First-principles data

We ran r2SCAN+rVV10 on non-polar orthorhombic Hf0.5Zr0.5O2 (space group Pbcn) co-doped with 6.25 cat.% Sr and 12.5 cat.% Nb (no applied stress, one SQS realization with cell contents Hf13Zr13Nb4Sr2O64) and found that its mean Bader charge of Nb is 2.88 e, its mean Bader charge of Hf is 2.73 e, its mean Bader charge of Zr is 2.69 e, its mean Bader charge of Sr is 1.61 e and its mean Bader charge of O is -1.33 e.

When non-polar orthorhombic HfO2 (space group Pbcn) co-doped with 6.25 cat.% Ca and 12.5 cat.% Nb (no applied stress, one SQS realization with cell contents Hf26Nb4Ca2O64) is calculated with r2SCAN+rVV10, the mean Bader charge of Nb is 2.89 e, the mean Bader charge of Hf is 2.73 e, the mean Bader charge of Ca is 1.60 e and the mean Bader charge of O is -1.34 e.